DFT results

When HfZrMoIr (No. 216) is calculated with PET-MAD-S 1.6 (machine-learned potential), the V/N is 17.8 Å3/atom.